We ran r²SCAN ΔSCF on the (I_Te + V_Cd) complex in zinc-blende cadmium telluride (F-43m, cubic) (charge -1, atom: Cd with 3 Te at 2.81 to 2.82 Å and 1 I at 2.98 Å, 3.0 Å from the defect) (remark: such values missed their lab check, which had only other elements) and found that its Cd 3d core-electron binding energy shift (ΔCEBE) relative to the pristine lattice is 0.02 eV, its Cd 3d BE shift due to initial-state effects, relative to the perfect lattice is -0.04 eV and its final-state contribution to the Cd 3d core-level shift relative to the perfect crystal is 0.06 eV.